compound	case	theory	remark	intensity-weighted harmonic frequency ΣI_iω_i/ΣI_i [1/cm]
(10-10) surface of α-quartz SiO2 bearing 7.6 vicinal silanols per nm²	band of the umbrella of CH3 bonded to Si (3 modes per cell) at the reacting site after the step O-H* + SiMe3(NMe2) → O-SiMe3* + HNMe2, cell covering 1.3 square nanometres	rev-vdW-DF2	such values missed their lab check in r2SCAN+rVV10; the product may have lower forms	1242